First-principles data

We ran hybrid DFT (HSE06) on the (11-20) surface of SrCa2N2 [P-3m1] (7.9 Å film) and found that its theoretical Eg^dir is 1.256 eV.
When a (100)-oriented surface of tetragonal Na2ZnSiSe4 [I-4] (13.3 Å thick film) is calculated with DFT (LDA), the theoretical Eg^dir is 2.220 eV.
We ran sX-LDA on monoclinic CsInBr2 [C2/c] and found that its theoretical Eg^dir is 2.528 eV.
When tetragonal Zr2N2O [I4/mmm] is calculated with hybrid DFT (HSE06), the theoretical Eg^dir is 3.064 eV.